DFT results

Compound  Case  Functional  Remark  Charge state with the lowest formation energy at every Fermi level in the Si0.75Ge0.25 gap [e]
O interstitial at the SiO2/Si0.75Ge0.25(001) interface (Si0.75Ge0.25 strained to Si)  1.7 Å into the Si0.75Ge0.25 from interface 1, 3 Si neighbours at charge +2, 2 Si at charge 0  HISS  one site in one model; shallow levels aren't counted  0.00